DFT results

formula & symmetry & system & theory & remark & lowest optical phonon at the zone centre (negative if imaginary) [cm⁻¹] \\
\hline
rhombohedral Hf2AlC & R3m & - & HSE06 & - & 140.2 \\
Mg2Zn2STe3 & Pmm2 & on the lattice of Mg2Cd2STe3 & PBEsol & doubtful: two programs disagree under PBEsol & 48.51 \\